First-principles data

[r2SCAN+rVV10] La2Al2Se (R-3m): Im ε_inter at ħω = 0.5 eV = 31, Im ε_inter at ħω = 0.75 eV = 28, Im ε_inter at ħω = 1 eV = 22, Im ε_inter at ħω = 1.25 eV = 18, Im ε_inter at ħω = 1.5 eV = 22, Im ε_inter at ħω = 2 eV = 13
[DFT-r2SCAN] Ba₂Pt₄InSn₃ (P4̄m2, tetragonal): Im ε_inter at ħω = 0.5 eV = 71, Im ε_inter at ħω = 0.75 eV = 44, Im ε_inter at ħω = 1 eV = 35, Im ε_inter at ħω = 1.25 eV = 25, Im ε_inter at ħω = 1.5 eV = 20, Im ε_inter at ħω = 2 eV = 16
[DFT-r2SCAN] TiGeSi (C2/c, monoclinic): Im ε_inter at ħω = 0.5 eV = 24, Im ε_inter at ħω = 0.75 eV = 28, Im ε_inter at ħω = 1 eV = 28, Im ε_inter at ħω = 1.25 eV = 26, Im ε_inter at ħω = 1.5 eV = 23, Im ε_inter at ħω = 2 eV = 22
[DFT-r2SCAN] RhIrGaAl (F4̄3m, cubic): Im ε_inter at ħω = 3 eV = 13, Im ε_inter at ħω = 5 eV = 5.5
[DFT-r2SCAN] Li₃TiPt₄ (I4/mmm, tetragonal): Im ε_inter at ħω = 3 eV = 13, Im ε_inter at ħω = 5 eV = 7.2
[DFT-r2SCAN] Co3Pd (P63/mmc): Im ε_inter at ħω = 3 eV = 12, Im ε_inter at ħω = 5 eV = 6.5
[DFT-r2SCAN] Nb₄GeB₂P (P6̄m2, hexagonal): Im ε_inter at ħω = 0.5 eV = 29, Im ε_inter at ħω = 0.75 eV = 25, Im ε_inter at ħω = 1 eV = 27, Im ε_inter at ħω = 1.25 eV = 25, Im ε_inter at ħω = 1.5 eV = 24, Im ε_inter at ħω = 2 eV = 22
[DFT-r2SCAN] Pd₆Te (R3̄m, rhombohedral): Im ε_inter at ħω = 3 eV = 9.8, Im ε_inter at ħω = 5 eV = 5.5
[DFT-r2SCAN] Y₅Ru₄Zn (P4/mmm, tetragonal): Im ε_inter at ħω = 3 eV = 10, Im ε_inter at ħω = 5 eV = 9.4
[DFT-r2SCAN] Fe₂Co (Cmmm, orthorhombic): Im ε_inter at ħω = 0.5 eV = 21, Im ε_inter at ħω = 0.75 eV = 28, Im ε_inter at ħω = 1 eV = 29, Im ε_inter at ħω = 1.25 eV = 23, Im ε_inter at ħω = 1.5 eV = 21, Im ε_inter at ħω = 2 eV = 19
[DFT-r2SCAN] La₂Au (C2/m, monoclinic): Im ε_inter at ħω = 3 eV = 5.9, Im ε_inter at ħω = 5 eV = 5.4
[DFT-r2SCAN] Y8Si5As (I-4): Im ε_inter at ħω = 0.5 eV = 17, Im ε_inter at ħω = 0.75 eV = 18, Im ε_inter at ħω = 1 eV = 20, Im ε_inter at ħω = 1.25 eV = 28, Im ε_inter at ħω = 1.5 eV = 21, Im ε_inter at ħω = 2 eV = 15
[DFT-r2SCAN] CaZn₃ (R3̄m, rhombohedral): Im ε_inter at ħω = 3 eV = 7.8, Im ε_inter at ħω = 5 eV = 5.4
[DFT-r2SCAN] Ba₂Pt₄CuIn₃ (P4̄m2, tetragonal): Im ε_inter at ħω = 3 eV = 8.6, Im ε_inter at ħω = 5 eV = 4.6
[DFT-r2SCAN] Ba₂ZrIrO₆ (Fm3̄m, cubic): Im ε_inter at ħω = 0.5 eV = 0.95, Im ε_inter at ħω = 0.75 eV = 0.22, Im ε_inter at ħω = 1 eV = 0.07, Im ε_inter at ħω = 1.25 eV = 0.02, Im ε_inter at ħω = 1.5 eV = 0.00, Im ε_inter at ħω = 2 eV = 0.01
[DFT-r2SCAN] Nb₅VRu₂ (I4/mmm, tetragonal): Im ε_inter at ħω = 0.5 eV = 90, Im ε_inter at ħω = 0.75 eV = 65, Im ε_inter at ħω = 1 eV = 47, Im ε_inter at ħω = 1.25 eV = 42, Im ε_inter at ħω = 1.5 eV = 48, Im ε_inter at ħω = 2 eV = 40
[DFT-r2SCAN] Ta₄FeRu₃ (I4/mmm, tetragonal): Im ε_inter at ħω = 0.5 eV = 73, Im ε_inter at ħω = 0.75 eV = 41, Im ε_inter at ħω = 1 eV = 33, Im ε_inter at ħω = 1.25 eV = 31, Im ε_inter at ħω = 1.5 eV = 24, Im ε_inter at ħω = 2 eV = 22
[DFT-r2SCAN] Sc₂WAl₃ (P6₃/mmc, hexagonal): Im ε_inter at ħω = 3 eV = 14, Im ε_inter at ħω = 5 eV = 8.8
[DFT-r2SCAN] YHfB₄ (P6/mmm, hexagonal): Im ε_inter at ħω = 0.5 eV = 17, Im ε_inter at ħω = 0.75 eV = 5.8, Im ε_inter at ħω = 1 eV = 2.0, Im ε_inter at ħω = 1.25 eV = 2.3, Im ε_inter at ħω = 1.5 eV = 4.0, Im ε_inter at ħω = 2 eV = 9.0
[DFT-r2SCAN] CaAgAu (C2/m, monoclinic): Im ε_inter at ħω = 3 eV = 4.6, Im ε_inter at ħω = 5 eV = 4.8
[DFT-r2SCAN] Nb₃Pd (Cmmm, orthorhombic): Im ε_inter at ħω = 3 eV = 17, Im ε_inter at ħω = 5 eV = 15
[DFT-r2SCAN] Ti3ZnC (Pm-3m): Im ε_inter at ħω = 3 eV = 13, Im ε_inter at ħω = 5 eV = 9.8
[DFT-r2SCAN] Pd₆Au₂Sb (C2/m, monoclinic): Im ε_inter at ħω = 0.5 eV = 100, Im ε_inter at ħω = 0.75 eV = 82, Im ε_inter at ħω = 1 eV = 53, Im ε_inter at ħω = 1.25 eV = 38, Im ε_inter at ħω = 1.5 eV = 29, Im ε_inter at ħω = 2 eV = 19
[DFT-r2SCAN] Ca₂Cu₃ZnGa₄ (P4̄m2, tetragonal): Im ε_inter at ħω = 0.5 eV = 53, Im ε_inter at ħω = 0.75 eV = 39, Im ε_inter at ħω = 1 eV = 25, Im ε_inter at ħω = 1.25 eV = 18, Im ε_inter at ħω = 1.5 eV = 17, Im ε_inter at ħω = 2 eV = 15
[DFT-r2SCAN] Mg₄PdAg₂Au (R3̄m, rhombohedral): Im ε_inter at ħω = 3 eV = 4.8, Im ε_inter at ħω = 5 eV = 4.0
[DFT-r2SCAN] TiTa₃N₄ (Pm3̄m, cubic): Im ε_inter at ħω = 0.5 eV = 32, Im ε_inter at ħω = 0.75 eV = 11, Im ε_inter at ħω = 1 eV = 7.4, Im ε_inter at ħω = 1.25 eV = 6.4, Im ε_inter at ħω = 1.5 eV = 5.5, Im ε_inter at ħω = 2 eV = 4.6
[DFT-r2SCAN] Ta₄CP₂ (P6̄2m, hexagonal): Im ε_inter at ħω = 0.5 eV = 89, Im ε_inter at ħω = 0.75 eV = 60, Im ε_inter at ħω = 1 eV = 37, Im ε_inter at ħω = 1.25 eV = 27, Im ε_inter at ħω = 1.5 eV = 24, Im ε_inter at ħω = 2 eV = 22
[DFT-r2SCAN] Nd₂Zn₆Ge₃ (P6̄2m, hexagonal): Im ε_inter at ħω = 0.5 eV = 7.6, Im ε_inter at ħω = 0.75 eV = 16, Im ε_inter at ħω = 1 eV = 22, Im ε_inter at ħω = 1.25 eV = 23, Im ε_inter at ħω = 1.5 eV = 27, Im ε_inter at ħω = 2 eV = 40
[DFT-r2SCAN] Ag₈Ge (I4/mmm, tetragonal): Im ε_inter at ħω = 3 eV = 3.5, Im ε_inter at ħω = 5 eV = 4.1
[DFT-r2SCAN] V₄CuAlC₂ (P6̄m2, hexagonal): Im ε_inter at ħω = 3 eV = 13, Im ε_inter at ħω = 5 eV = 14
[DFT-r2SCAN] Fe₆ZnInN₂ (R3̄m, rhombohedral): Im ε_inter at ħω = 3 eV = 13, Im ε_inter at ħω = 5 eV = 9.6
[DFT-r2SCAN] Sc₂Mg₂AuHgZn₂ (P4̄m2, tetragonal): Im ε_inter at ħω = 3 eV = 20, Im ε_inter at ħω = 5 eV = 6.3